Simulation summary

Calculations on the (100) facet of LaPd4Sn2 (space group P42/mnm) (film 4.0 angstroms in thickness) with r2SCAN meta-GGA yield a work function of 4.39 eV.
Calculations on UWC2 (space group Pnma) with MS-B86bl yield a density of states within about 0.4 eV of the Fermi energy of 0.938 states/eV per atom.
With SCAN, we obtain for WGe2 (space group P6222) an average volume per atom of 14.8 Å³/atom.
With DFT (PBEsol), we obtain for Ce2Mn3FeGe4 (space group C222) an average volume per atom of 16.4 Å³/atom.
Calculations on the (100) facet of WNiAl (space group Cmmm) (film 8.1 angstroms in thickness) with DFT (PBEsol) yield a surface energy of 2.50 J/m2.
Calculations on a (001) film of Se (about 11 Å thick) with rev-vdW-DF2 yield a unit cell dimension a of 3.835 Å, a lattice parameter b of 12.28 Å, a ⟨dNN⟩ of 2.423 Å and a thickness between the outermost atoms of 9.369 Å.
Calculations on a neutral Nb-on-Ta antisite in TaNb4Ge3 (space group C2/c) (32-atom cell, from the pure elements) with r2SCAN meta-GGA yield a formation energy E_f of -0.16 eV.
Calculations on the (001) surface of KCN (space group Pmmn) (5.3 Å film) with DFT-LDA yield an electron affinity (EA) of 1.32 eV.
With r2SCAN meta-GGA, we obtain for the (11-20) surface of Ti2AgCu3 (space group P3m1) (5.4 Å film) a density of states within about 0.2 eV of the Fermi energy of 0.826 states/eV per atom.
With DFT (PBEsol), we obtain for the (110) facet of TiNbO4 (space group I41md) (film 9.4 angstroms in thickness) an electron affinity (EA) of 4.63 eV.
Calculations on Au_Pd in PtPd3Ga4 (space group R3) (on 1 of 12 sublattice sites) with r2SCAN meta-GGA yield a substitution energy E_sub of 0.88 eV.
With r2SCAN meta-GGA, we obtain for the (010) facet of ScPtGaAl (space group Cmc21) (film 9.7 angstroms in thickness) a ⟨dNN⟩ of 2.599 Å, a slab thickness d between the centres of the outermost atoms of 7.788 Å and a shortest nearest-neighbor distance of 2.522 Å.